{"compound": "GaGdCs2Se4", "space_group": "No. 70", "method": "r2SCAN+rVV10", "volume [Å³/atom]": 54.2}
{"compound": "Gd3CHSe2", "space_group": "R3m", "method": "PBE", "formation energy [eV/atom]": -1.25}